Simulation summary

Within r²SCAN, CaYMnZrO6 (Cc) is found to have a shear modulus of elasticity of 73 GPa and a Young's modulus E of 190 GPa.
MnZn₂As₂ (P4₂/nmc) was studied in r²SCAN, where its shear modulus of elasticity equals 31 GPa and its Young's modulus E equals 79 GPa.
Within r2SCAN+U, Fe₂Ti₂O₇ (Cc) is found to have a shear modulus of elasticity of 91 GPa and a Young's modulus E of 238 GPa.
Within r²SCAN, Ti₃GaC (Cmcm) is found to have a shear modulus of elasticity of 115 GPa and a Young's modulus E of 277 GPa.
Within r²SCAN, Pt₂MnAl (I4/mmm) is found to have a shear modulus of elasticity of 79 GPa and a Young's modulus E of 208 GPa.
Within r2SCAN+rVV10, AgInSe₂ (P3m1) is found to have a shear modulus of elasticity of 10 GPa and a Young's modulus E of 28 GPa.
Ca₆HgO₈ (Fm-3m) was studied in r²SCAN, where its shear modulus of elasticity equals 64 GPa and its Young's modulus E equals 158 GPa.
Cr₂Pt₄Si (I4/mmm) was studied in r²SCAN, where its shear modulus of elasticity equals 85 GPa and its Young's modulus E equals 224 GPa.